Formula  Symmetry  Method  Remark  Result
Al4GaP4As  Imm2  PBEsol  -  hole mass (harmonic mean over directions) 0.315 m_e
Sr2AuAs  R3m, No. 160  AK13  -  hole mass (harmonic mean over directions) 1.851 m_e
HInSe2  R3m, No. 160  PBEsol+D3(BJ)  doubtful  hole mass (harmonic mean over directions) 0.713 m_e; elastic constant C11 71.86 GPa; elastic constant C12 34.18 GPa; elastic constant C13 39.41 GPa; elastic constant C33 173.4 GPa
MgCu2SiO3Se  Cm  PBEsol+U  doubtful  hole mass (harmonic mean over directions) 1.309 m_e
CaMg2P2  P-3m1, No. 164  PBEsol  -  hole mass (harmonic mean over directions) 0.328 m_e; shear modulus (Hill average) 43.52 GPa; Young's modulus (Hill average) 105.2 GPa; elastic constant C11 122.3 GPa; elastic constant C12 40.74 GPa
CuCNSe  R3m  EV93  -  hole mass (harmonic mean over directions) 0.575 m_e
LaLu3N2Se2F2  Cm  PBEsol  -  hole mass (harmonic mean over directions) 0.689 m_e; shear modulus (Hill average) 36.16 GPa; Young's modulus (Hill average) 92.85 GPa; highest zone-centre vibration of the computed cell 590.3 cm⁻¹; energy of mixing from La2NSeF and Lu2NSeF in the C2/m structure 44.46 meV/atom; Poisson's ratio (Hill average) 0.284
MgSiO3  Pmma  PBEsol+D3(BJ)  -  hole mass (harmonic mean over directions) 1.998 m_e
ScIn2AlN4  Cmmm, No. 65  LDA  doubtful  hole mass (harmonic mean over directions) 0.583 m_e
Y2ScInN4  Cmmm  r2SCAN  -  hole mass (harmonic mean over directions) 0.419 m_e
Al3As2Bi  Imm2, No. 44  N12  doubtful  hole mass (harmonic mean over directions) 0.346 m_e
Cs4Pt2S2TeSe  Cm  PBEsol  -  hole mass (harmonic mean over directions) 0.976 m_e; shear modulus (Hill average) 12.08 GPa; Young's modulus (Hill average) 31.99 GPa; highest zone-centre vibration of the computed cell 310.4 cm⁻¹; energy of mixing from Cs2PtSSe and Cs2PtSTe in the Imm2 structure 4.317 meV/atom; Poisson's ratio (Hill average) 0.324
Cs2Li2SeTe  P4mm  HLE17  -  hole mass (harmonic mean over directions) 1.200 m_e
Na2SrBr4  C2/m, No. 12  r2SCAN  doubtful  hole mass (harmonic mean over directions) 2.634 m_e
Rb2AuI  R-3m, No. 166  BLYP  doubtful  hole mass (harmonic mean over directions) 4.670 m_e
BeMg3SeTe3  Cm, No. 8  PBEsol  -  hole mass (harmonic mean over directions) 0.499 m_e; shear modulus (Hill average) 14.80 GPa; Young's modulus (Hill average) 39.74 GPa; Poisson's ratio (Hill average) 0.343; longitudinal speed of sound in a polycrystal 3.949 km/s
Be3SO2  Cmc21, No. 36  rVV10  doubtful  hole mass (harmonic mean over directions) 1.678 m_e
LaBiO2Se  I4mm, No. 107  PBEsol  -  hole mass (harmonic mean over directions) 1.058 m_e; shear modulus (Hill average) 27.94 GPa; Young's modulus (Hill average) 74.78 GPa; elastic constant C11 165.8 GPa; elastic constant C12 56.38 GPa
HfZr3O8  P1  r²SCAN+D3(BJ)  doubtful  hole mass (harmonic mean over directions) 2.676 m_e
MgCdHg2S4  I-42m, No. 121  SOGGA11  -  hole mass (harmonic mean over directions) 0.474 m_e
Cs2NaAlBr3F3  Fmm2, No. 42  r2SCAN  doubtful  hole mass (harmonic mean over directions) 1.070 m_e
MgV2I6  C2/m, No. 12  r²SCAN+D3(BJ)  doubtful  hole mass (harmonic mean over directions) 3.706 m_e
Li2MgZnAs2  P-4m2, No. 115  rev-vdW-DF2  -  hole mass (harmonic mean over directions) 0.184 m_e
Mg4N2Se  Cmcm, No. 63  PBEsol  -  hole mass (harmonic mean over directions) 0.522 m_e; shear modulus (Hill average) 53.04 GPa; Young's modulus (Hill average) 133.7 GPa; Poisson's ratio (Hill average) 0.260; longitudinal speed of sound in a polycrystal 6.865 km/s